Calculated properties

Q: What does r2SCAN give for RhZnGa (space group #47)?
A: The heat of formation is -0.5 eV/atom.

Q: What does r2SCAN give for CdTiSiO5 (space group #15)?
A: The heat of formation is -2.7 eV/atom.

Q: What does r2SCAN give for Ca3Ir2Sn4 (space group C2/m)?
A: The heat of formation is -0.6 eV/atom.

Task: estimate the r2SCAN result for LaPt4Zn6 (space group #187).
Answer: heat of formation -0.7 eV/atom

Task: estimate the r2SCAN result for Nb2MnSi3 (space group #194).
Answer: heat of formation -0.5 eV/atom

Q: What does r2SCAN give for Ga2(TeO3)3·3H2O (space group #161)?
A: The heat of formation is -1.3 eV/atom.

Task: estimate the r2SCAN result for Cs4RbZn3F12 (space group #229).
Answer: heat of formation -2.7 eV/atom

As measured, TiO2 (phase not stated) has a formation enthalpy of -944.7 kJ/mol (298 K).
Q: What does r2SCAN give for TiO2 (space group #62)?
A: The heat of formation is -3.2 eV/atom.

Task: estimate the r²SCAN+rVV10 result for K2In2Te3 (space group #12).
Answer: heat of formation -0.9 eV/atom

Q: What does r2SCAN give for K3Ca2OsO6 (space group C2/m)?
A: The heat of formation is -2.1 eV/atom.

Task: estimate the r2SCAN result for CaTi4S8 (space group #12).
Answer: heat of formation -1.7 eV/atom

Q: What does r²SCAN+U give for Ac3Cu2CoO9 (space group #164)?
A: The heat of formation is -2.4 eV/atom.

Task: estimate the r2SCAN result for SrLa5F17 (space group #8).
Answer: heat of formation -4.4 eV/atom

Task: estimate the r2SCAN result for Ni3RhGa4 (space group #146).
Answer: heat of formation -0.4 eV/atom

Q: What does r2SCAN give for Y2Co2SnC (space group #71)?
A: The heat of formation is -0.4 eV/atom.

Q: What does r2SCAN give for CuMnPtS4 (space group #74)?
A: The heat of formation is -0.6 eV/atom.

Task: estimate the r²SCAN+rVV10 result for PbSn2GeBr8 (space group P2/m).
Answer: heat of formation -0.8 eV/atom

Task: estimate the r2SCAN result for Mg7PtGe2 (space group P3m1).
Answer: heat of formation -0.4 eV/atom

Q: What does r2SCAN give for La2Sc2In2O (space group I4/mmm)?
A: The heat of formation is -1.4 eV/atom.

Task: estimate the r2SCAN result for VPd14Ga (space group P4/mmm).
Answer: heat of formation -0.2 eV/atom

Q: What does r2SCAN give for KBaOF (space group #160)?
A: The heat of formation is -2.8 eV/atom.

Task: estimate the r2SCAN result for Ti2Nb2Ir (space group #139).
Answer: heat of formation -0.4 eV/atom

Task: estimate the r2SCAN result for MoRh2 (space group #63).
Answer: heat of formation -0.3 eV/atom

Q: What does r2SCAN give for BaIrAgGa2 (space group P4/mmm)?
A: The heat of formation is -0.5 eV/atom.

As measured, Pb3O2(CO3) (Pnma) has a formation enthalpy of -273 kcal/mol, or -1.32 eV/atom (298 K).
Task: estimate the r²SCAN+rVV10 result for Pb3O2(CO3) (space group #62).
Answer: heat of formation -1.4 eV/atom

Task: estimate the r²SCAN+U result for Rb2BaNp2O7 (space group I4/mmm).
Answer: heat of formation -3.0 eV/atom

Q: What does r2SCAN give for Pd4Cu5Au (space group #123)?
A: The heat of formation is -0.1 eV/atom.

Task: estimate the r2SCAN result for Sc2ZnSi2 (space group #12).
Answer: heat of formation -0.7 eV/atom

Q: What does r2SCAN give for Ti3Ni2Pt (space group P2/m)?
A: The heat of formation is -0.6 eV/atom.

Task: estimate the r2SCAN result for BaCu2In (space group #194).
Answer: heat of formation -0.2 eV/atom

Q: What does r2SCAN give for YZrGa (space group #129)?
A: The heat of formation is -0.5 eV/atom.

Q: What does r2SCAN give for ordered Mg3In0.5Al0.5 (space group #123)?
A: The heat of formation is -0.1 eV/atom.